Calculated properties

rutile TiO2 ((001) plane strained biaxially by -1%) was studied in GGA-PBEsol, where its strain along the (001) plane normal equals 0.693 %.
tetragonal Ti4CN [I-4m2] ((001) plane strained biaxially by -1%) was studied in GGA-PBEsol, where its strain along the (001) plane normal equals 0.559 %.